First-principles data

[PET-MAD-S 1.6 (machine-learned potential)] Li2HgSiSe4 in I-4 (remark: without LO-TO splitting): top zone-centre optical mode = 399 cm⁻¹
[GGA-PBEsol] Cs3AuBr2 in I4/mmm: average volume per atom = 46.1 Å^3/atom